Simulation summary

| Crystal | Symmetry | Method | Volume [Å³/atom] |
|---|---|---|---|
| Ca4O3Te | No. 221 | r²SCAN | 19.8 |
| ordered Ga0.5Al0.5N | No. 166 | GGA-PBEsol | 8.9 |